Calculated properties

## bare ZrO₂(001) (monoclinic, rearranged, 5.6 O replaced per nm², 2 Br added per O removed), 1.07 nm² cell
r2SCAN+rVV10 results
remark: a rebuilt layer, which a real surface needn't reach; from a provisional projection
mean ICOHP for Br-Zr pairs where the added Br binds to 2 Zr: -2.88 eV
mean ICOBI per Br–Zr bond, added Br with 2 Zr neighbours: 0.53